## rhombohedral (R3m) InGaZnO₄ in which 6.25% of the In is replaced by Y ([Y] = 7.7×10²⁰ cm⁻³), crystal with Ga and Zn in separate layers, periodic array of neutral dopants, at the undoped r2SCAN lattice, no spin-orbit coupling
DFT-r2SCAN results
remark: not checked against measurements
conduction band velocity renormalization v/v_undoped at the nominal Fermi level for one electron per dopant (corrected for Brillouin-zone folding): 1.01
Bloch character of the unfolded conduction band at the filling level for one electron per dopant atom: 97 %
Y contribution to the conduction band at the energy reached by filling it with one electron per dopant: 0.4 %
replaced-atom character of the undoped conduction band at the energy corresponding to a filling of one electron per dopant: 1.8 %

## anatase-phase TiO₂ (space group I41/amd) with 1.56% of the Ti atoms replaced by Ta (4.6×10²⁰ cm⁻³), periodic array of neutral dopants, at the undoped r2SCAN lattice, no spin-orbit coupling
LAK on r2SCAN geometries results
remark: not checked against measurements
folding-corrected band slope dE/dk at the Fermi surface relative to the undoped band's: 1
spectral weight retained by the unfolded band at EF: 99 %
Ta band character at EF: 0.5 %
projected weight of the undoped band on the atom to be replaced, at the Fermi surface: 1.5 %

## rhombohedral (R3m) InGaZnO₄ in which 1% of the O is replaced by F ([F] = 4.9×10²⁰ cm⁻³), crystal with Ga and Zn in separate layers, periodic array of neutral dopants, site beside 1 Ga and 3 Zn, at the undoped r2SCAN lattice, site symmetry 3m, no spin-orbit coupling
TASK on r2SCAN geometries results
remark: not checked against measurements; another form is close in energy, and other methods may prefer it
folding-corrected band slope dE/dk at the Fermi surface relative to the undoped band's: 1
spectral weight retained by the unfolded band at EF: 99 %
F band character at EF: 0.2 %
projected weight of the undoped band on the atom to be replaced, at the Fermi surface: 0.4 %

## boron-doped P6₃mc ZnO with 1.39% substitution on the zinc sublattice (5.9×10²⁰ dopant atoms/cm³), periodic array of neutral dopants, at the undoped r2SCAN lattice, no spin-orbit coupling
DFT-r2SCAN results
remark: not checked against measurements
folding-corrected band slope dE/dk at the Fermi surface relative to the undoped band's: 0.99
spectral weight retained by the unfolded band at EF: 97 %
B band character at EF: 0.3 %
projected weight of the undoped band on the atom to be replaced, at the Fermi surface: 0.6 %

## Hg-substituted GaN (P63mc, Ga-site dopant fraction 2.78%, dopant concentration 1.2×10²¹ cm⁻³), periodic array of neutral dopants, at the undoped r2SCAN lattice, no spin-orbit coupling
LAK on r2SCAN geometries results
remark: not checked against measurements; its carriers are neither clearly free nor bound
band velocity relative to the undoped band's, corrected for the dopant array's band folding, valence band, at the level one hole per dopant would reach: 0.89
spectral weight retained by the unfolded valence band at the level one hole per dopant would reach: 58 %
Hg-projected weight of the valence band at the energy reached by one hole per dopant: 5.3 %
valence-band projection onto the replaced host atom prior to doping, at the Fermi level of one hole per dopant: 0.7 %

## Pb-substituted ZnO (P63mc, Zn-site dopant fraction 6.25%, dopant concentration 2.6×10²¹ cm⁻³), periodic array of neutral dopants, at the undoped r2SCAN lattice, no spin-orbit coupling
HSE06 on r2SCAN geometries results
remark: not checked against measurements
conduction band velocity renormalization v/v_undoped at the nominal Fermi level for one electron per dopant (corrected for Brillouin-zone folding): 0.85
Bloch character of the unfolded conduction band at the filling level for one electron per dopant atom: 59 %
Pb contribution to the conduction band at the energy reached by filling it with one electron per dopant: 11 %
replaced-atom character of the undoped conduction band at the energy corresponding to a filling of one electron per dopant: 2.7 %

## α-Ga₂O₃ in space group R-3c with Ti on 1.56% of its Ga sites, N(Ti) = 6.5×10²⁰ cm⁻³, periodic array of neutral dopants, at the undoped r2SCAN lattice, site symmetry 1, no spin-orbit coupling
TASK on r2SCAN geometries results
remark: not checked against measurements; another form is close in energy, and other methods may prefer it
conduction band velocity renormalization v/v_undoped at the nominal Fermi level for one electron per dopant (corrected for Brillouin-zone folding): 0.98
Bloch character of the unfolded conduction band at the filling level for one electron per dopant atom: 97 %
Ti contribution to the conduction band at the energy reached by filling it with one electron per dopant: 1.1 %
replaced-atom character of the undoped conduction band at the energy corresponding to a filling of one electron per dopant: 0.9 %

## beta-Ga₂O₃ (C2/m) containing 3.2×10²¹ yttrium atoms per cubic centimeter in place of 8.33% of its gallium atoms, periodic array of neutral dopants, site beside 6 O, at the undoped r2SCAN lattice, no spin-orbit coupling
TASK on r2SCAN geometries results
remark: not checked against measurements
conduction band velocity renormalization v/v_undoped at the nominal Fermi level for one electron per dopant (corrected for Brillouin-zone folding): 0.99
Bloch character of the unfolded conduction band at the filling level for one electron per dopant atom: 87 %
Y contribution to the conduction band at the energy reached by filling it with one electron per dopant: 1.9 %
replaced-atom character of the undoped conduction band at the energy corresponding to a filling of one electron per dopant: 4.1 %

## α-Ga₂O₃ in space group R-3c with Ta on 1.56% of its Ga sites, N(Ta) = 6.5×10²⁰ cm⁻³, periodic array of neutral dopants, at the undoped r2SCAN lattice, site symmetry 1, no spin-orbit coupling
LAK on r2SCAN geometries results
remark: not checked against measurements; another form is close in energy, and other methods may prefer it
folding-corrected band slope dE/dk at the Fermi surface relative to the undoped band's: 0.98
spectral weight retained by the unfolded band at EF: 98 %
Ta band character at EF: 0.8 %
projected weight of the undoped band on the atom to be replaced, at the Fermi surface: 0.9 %

## rhombohedral InGaZnO₄ (R3m) with Lu substituting for 11.1% of the Zn (1.4×10²¹ dopants per cm³), crystal with Ga and Zn in separate layers, periodic array of neutral dopants, at the undoped r2SCAN lattice, no spin-orbit coupling
TASK on r2SCAN geometries results
remark: not checked against measurements
folding-corrected band slope dE/dk at the Fermi surface relative to the undoped band's: 1
spectral weight retained by the unfolded band at EF: 99 %
Lu band character at EF: 0.9 %
projected weight of the undoped band on the atom to be replaced, at the Fermi surface: 0.8 %

## 2H-MoS2 (P63/mmc) with As on 1.56% of the S sites (5.8×10²⁰ cm⁻³), bulk layered crystal, periodic array of neutral dopants, at the undoped r2SCAN+rVV10 lattice, no spin-orbit coupling
LAK on r2SCAN+rVV10 geometries results
remark: not checked against measurements
folding-corrected band slope dE/dk at the Fermi surface relative to the undoped band's: 0.96
spectral weight retained by the unfolded band at EF: 89 %
As band character at EF: 2.9 %
projected weight of the undoped band on the atom to be replaced, at the Fermi surface: 0.5 %

## Zn₂SnO₄ (P₄₁₂₂) doped to 3.1×10²¹ cm⁻³ with Ce on the Zn sublattice (12.5% of sites), periodic array of neutral dopants, site beside 4 O, at the undoped r2SCAN lattice, no spin-orbit coupling
DFT-r2SCAN results
remark: not checked against measurements
folding-corrected band slope dE/dk at the Fermi surface relative to the undoped band's: 0.97
spectral weight retained by the unfolded band at EF: 80 %
Ce band character at EF: 8.0 %
projected weight of the undoped band on the atom to be replaced, at the Fermi surface: 3.3 %